B3LYP-D4/C-PCM predicts that the first intermediate in the aqueous cleavage of the Ti-O bond of Ti(OH)3-OSi(OH)3 (a cluster model of a silicate of Ti) by HF (3 further explicit waters, etchant at 1 mol/L, a path on which the metal first binds the new group; at this point: with the bond whole and a new group other than water on the metal) has an angle between the new bond and the bond to the leaving group of 160 degrees.